r2SCAN gives the 119Sn Mössbauer resonance in SnGa2Sc2 [P4/mbm] a Sn Mössbauer isomer shift with respect to CaSnO3 or SnO2 of 1.68 mm/s, a Sn quadrupole splitting of 0.77 mm/s, a Sn-site Vzz of -9.26 ×10²¹ V/m² and a Sn quadrupolar asymmetry parameter ηQ of 0.00.
r2SCAN predicts that ScPbO2F [P4mm] has an avg. Bader vol. (Pb) of 22.5 Å³, an avg. Bader vol. (Sc) of 8.5 Å³, an avg. Bader vol. (O) of 14.3 Å³ and an avg. Bader vol. (F) of 13.3 Å³.
r2SCAN predicts that Al15Mg2La2 [R-3m] has an abs. cross section per particle volume (small sphere in water, 400–700 nm) of 8.0 μm²/μm³ and an abs. cross section per particle volume (small sphere in water, 700–1350 nm) of 2.0 μm²/μm³.
r2SCAN+rVV10 gives Cs2Hg2GeI4 [I4/mmm] a Bader partial charge averaged over Cs sites of 0.80 e, a Bader partial charge averaged over Hg sites of 0.05 e, a Bader partial charge averaged over Ge sites of 0.66 e and a Bader partial charge averaged over I sites of -0.59 e.
r2SCAN gives LaCu5Ga7 [Imm2] an interband ε2 at 3 eV of 15 and an interband ε2 at 5 eV of 8.6.
r2SCAN gives Co5Pt [P-62m] an interband ε2 at 0.5 eV of 48, an interband ε2 at 0.75 eV of 31, an interband ε2 at 1 eV of 27, an interband ε2 at 1.25 eV of 34, an interband ε2 at 1.5 eV of 49 and an interband ε2 at 2 eV of 37.
r2SCAN gives Sn2Cu5S7 [C2] a Bader partial charge averaged over Cu sites of 0.57 e, a Bader partial charge averaged over Sn sites of 1.49 e and a Bader partial charge averaged over S sites of -0.83 e.
r2SCAN shifted to the HSE06 gap gives Rh2Zr2O7 [Fd-3m] a photon energy at which the direct absorption coefficient reaches 10 μm⁻¹ of 3.81 eV, an α_dir(589 nm) of 0.00 per μm and an ideal PCE at 0.5 μm absorber thickness (direct transitions only) of 1.2 %.
r2SCAN gives La2LiGe4Si2 [Cmmm] a Li-site Vzz of -0.01 ×10²¹ V/m², a La-site Vzz of 3.19 ×10²¹ V/m², a La quadrupolar asymmetry parameter ηQ of 0.57, a magnitude of CQ(La) of 15.9 MHz, a max. NQR freq. (La) of 3.29 MHz and a Si-site Vzz of -2.14 ×10²¹ V/m².
r2SCAN+rVV10 gives AlSbO3 [R-3] a magnitude of CQ(Sb) of 495 MHz, a max. NQR freq. (Sb) of 148 MHz, an O-site Vzz of 8.72 ×10²¹ V/m², an O quadrupolar asymmetry parameter ηQ of 0.56, a magnitude of CQ(O) of 5.40 MHz and a max. NQR freq. (O) of 1.54 MHz.
r2SCAN gives ZrMnCoP2 [I-4m2] a resistivity–mean free path product along the worst axis of 15.9 ×10⁻¹⁶ Ω m².
r2SCAN predicts that Fe12N5 [P-31m] has a magnetization M of 0.99 μ_B/atom.